Q: What does HSE06 on r2SCAN+rVV10 geometries give for antipolar orthorhombic (Pbca) Hf0.5Zr0.5O2 with Sc on 6.25% of the cation sites and compensating vacancies on 1.56% of the O sites (clamped to the polar phase's (001) plane at -2% biaxial strain, in its own lowest orientation, one quasi-random Hf15Zr15Sc2O63 cell) (remark: not checked against measurements)?
A: The highest occupied state relative to that of the polar Pca2_1 film (anion alignment) is -0.17 eV and the lowest unoccupied level relative to that of the polar Pca21 film, aligned at the anions is -0.05 eV.

Task: estimate the HSE06 on r2SCAN+rVV10 geometries result for vacancy-compensated Al-doped Pca2₁ Hf₀.₅Zr₀.₅O₂, Al on 6.25% of cation sites and vacancies on 1.56% of O sites (film constrained in plane to the (111) net of the polar phase, biaxially strained by +1%, own lowest-energy orientation, alloy modeled by one Hf₁₅Zr₁₅Al₂O₆₃ SQS) (remark: not checked against measurements).
Answer: highest occupied state relative to that of the polar Pca2_1 film (anion alignment) 0.00 eV and lowest unoccupied level relative to that of the polar Pca21 film, aligned at the anions 0.00 eV

Q: What does HSE06 on r2SCAN+rVV10 geometries give for gadolinium-doped ZrO₂, monoclinic P21/c polymorph, 6.25% cation-site substitution, 1.56% of O sites vacant as compensation (film constrained in plane to the (001) net of the polar phase, biaxially strained by -2%, own lowest-energy orientation, alloy modeled by one Zr₃₀Gd₂O₆₃ SQS) (remark: not checked against measurements; 4f levels left out)?
A: The highest occupied state relative to that of the polar Pca2_1 film (anion alignment) is -0.13 eV and the lowest unoccupied level relative to that of the polar Pca21 film, aligned at the anions is -0.02 eV.

Q: What does HSE06 on r2SCAN+rVV10 geometries give for vacancy-compensated La-doped Pca2₁ Hf₀.₅Zr₀.₅O₂, La on 6.25% of cation sites and vacancies on 1.56% of O sites (film constrained in plane to the (111) net of the polar phase, biaxially strained by +1%, own lowest-energy orientation, alloy modeled by one Hf₁₅Zr₁₅La₂O₆₃ SQS) (remark: not checked against measurements)?
A: The highest occupied state relative to that of the polar Pca2_1 film (anion alignment) is 0.00 eV and the lowest unoccupied level relative to that of the polar Pca21 film, aligned at the anions is 0.00 eV.

Task: estimate the HSE06 on r2SCAN+rVV10 geometries result for antipolar Pbca-ZrO₂ with 6.25% of the host cations replaced by yttrium and 1.56% of the oxygen sites left vacant to compensate (film constrained in plane to the (111) net of the polar phase, biaxially strained by -1%, own lowest-energy orientation, alloy modeled by one Zr₃₀Y₂O₆₃ SQS) (remark: not checked against measurements).
Answer: highest occupied state relative to that of the polar Pca2_1 film (anion alignment) -0.10 eV and lowest unoccupied level relative to that of the polar Pca21 film, aligned at the anions -0.05 eV

Task: estimate the HSE06 on r2SCAN+rVV10 geometries result for orthorhombic Pca2₁ Hf₀.₅Zr₀.₅O₂ (film constrained in plane to the (001) net of the polar phase, biaxially strained by +2%, own lowest-energy orientation, alloy modeled by one Hf₁₆Zr₁₆O₆₄ SQS) (remark: not checked against measurements).
Answer: highest occupied state relative to that of the polar Pca2_1 film (anion alignment) -0.02 eV and lowest unoccupied level relative to that of the polar Pca21 film, aligned at the anions -0.08 eV

Q: What does HSE06 on r2SCAN+rVV10 geometries give for vacancy-compensated Sr-doped Pca2₁ ZrO₂, Sr on 3.12% of cation sites and vacancies on 1.56% of O sites (film constrained in plane to the (001) net of the polar phase, biaxially strained by +2%, own lowest-energy orientation, alloy modeled by one Zr₃₁SrO₆₃ SQS) (remark: not checked against measurements)?
A: The highest occupied state relative to that of the polar Pca2_1 film (anion alignment) is -0.02 eV and the lowest unoccupied level relative to that of the polar Pca21 film, aligned at the anions is 0.08 eV.

Q: What does HSE06 on r2SCAN+rVV10 geometries give for vacancy-compensated Ca-doped Pca2₁ Hf₀.₅Zr₀.₅O₂, Ca on 3.12% of cation sites and vacancies on 1.56% of O sites (film constrained in plane to the (111) net of the polar phase, biaxially strained by -1%, own lowest-energy orientation, alloy modeled by one Zr₁₆Hf₁₅CaO₆₃ SQS) (remark: not checked against measurements)?
A: The highest occupied state relative to that of the polar Pca2_1 film (anion alignment) is 0.00 eV and the lowest unoccupied level relative to that of the polar Pca21 film, aligned at the anions is 0.00 eV.

Q: What does HSE06 on r2SCAN+rVV10 geometries give for antipolar Pbca-HfO₂ with 6.25% of the host cations replaced by aluminum and 1.56% of the oxygen sites left vacant to compensate (film constrained in plane to the (001) net of the polar phase, biaxially strained by -3%, own lowest-energy orientation, alloy modeled by one Hf₃₀Al₂O₆₃ SQS) (remark: not checked against measurements)?
A: The highest occupied state relative to that of the polar Pca2_1 film (anion alignment) is -0.09 eV and the lowest unoccupied level relative to that of the polar Pca21 film, aligned at the anions is -0.38 eV.

Task: estimate the HSE06 on r2SCAN+rVV10 geometries result for Ti:HfO₂ in the antipolar Pbca phase, 6.25 cation% Ti (film constrained in plane to the (111) net of the polar phase, biaxially strained by -3%, own lowest-energy orientation, alloy modeled by one Hf₃₀Ti₂O₆₄ SQS) (remark: not checked against measurements).
Answer: highest occupied state relative to that of the polar Pca2_1 film (anion alignment) -0.15 eV and lowest unoccupied level relative to that of the polar Pca21 film, aligned at the anions -0.05 eV

Q: What does HSE06 on r2SCAN+rVV10 geometries give for yttrium-doped Hf₀.₅Zr₀.₅O₂, monoclinic P21/c polymorph, 6.25% cation-site substitution, 1.56% of O sites vacant as compensation (film constrained in plane to the (001) net of the polar phase, biaxially strained by +1%, own lowest-energy orientation, alloy modeled by one Hf₁₅Zr₁₅Y₂O₆₃ SQS) (remark: not checked against measurements)?
A: The highest occupied state relative to that of the polar Pca2_1 film (anion alignment) is -0.04 eV and the lowest unoccupied level relative to that of the polar Pca21 film, aligned at the anions is 0.37 eV.

Q: What does HSE06 on r2SCAN+rVV10 geometries give for polar orthorhombic (Pca21) Hf0.5Zr0.5O2 with Ge on 6.25% of the cation sites (clamped to the polar phase's (111) plane at +1% biaxial strain, in its own lowest orientation, one quasi-random Hf15Zr15Ge2O64 cell) (remark: not checked against measurements)?
A: The highest occupied state relative to that of the polar Pca2_1 film (anion alignment) is 0.00 eV and the lowest unoccupied level relative to that of the polar Pca21 film, aligned at the anions is 0.00 eV.

Q: What does HSE06 on r2SCAN+rVV10 geometries give for tetragonal (P42/nmc) HfO2 with Mg on 3.12% of the cation sites and compensating vacancies on 1.56% of the O sites (clamped to the polar phase's (001) plane at +1% biaxial strain, in its own lowest orientation, one quasi-random Hf31MgO63 cell) (remark: not checked against measurements; the tetragonal cell is distorted, and is tetragonal only on average)?
A: The highest occupied state relative to that of the polar Pca2_1 film (anion alignment) is 0.01 eV and the lowest unoccupied level relative to that of the polar Pca21 film, aligned at the anions is 0.42 eV.

Q: What does HSE06 on r2SCAN+rVV10 geometries give for polar orthorhombic (Pca21) Hf0.5Zr0.5O2 with Ce on 6.25% of the cation sites (clamped to the polar phase's (001) plane at +1% biaxial strain, in its own lowest orientation, one quasi-random Hf15Zr15Ce2O64 cell) (remark: not checked against measurements)?
A: The highest occupied state relative to that of the polar Pca2_1 film (anion alignment) is -0.01 eV and the lowest unoccupied level relative to that of the polar Pca21 film, aligned at the anions is 0.04 eV.

Q: What does HSE06 on r2SCAN+rVV10 geometries give for antipolar orthorhombic (Pbca) ZrO₂ co-doped with 6.25 cat.% Y and 6.25 cat.% Nb (film constrained in plane to the (001) net of the polar phase, biaxially strained by 0%, own lowest-energy orientation, alloy modeled by one Zr₂₈Y₂Nb₂O₆₄ SQS) (remark: not checked against measurements)?
A: The highest occupied state relative to that of the polar Pca2_1 film (anion alignment) is -0.13 eV and the lowest unoccupied level relative to that of the polar Pca21 film, aligned at the anions is -0.10 eV.

Task: estimate the HSE06 on r2SCAN+rVV10 geometries result for vacancy-compensated Mg-doped Pca2₁ ZrO₂, Mg on 3.12% of cation sites and vacancies on 1.56% of O sites (film constrained in plane to the (001) net of the polar phase, biaxially strained by -2%, own lowest-energy orientation, alloy modeled by one Zr₃₁MgO₆₃ SQS) (remark: not checked against measurements).
Answer: highest occupied state relative to that of the polar Pca2_1 film (anion alignment) -0.05 eV and lowest unoccupied level relative to that of the polar Pca21 film, aligned at the anions -0.05 eV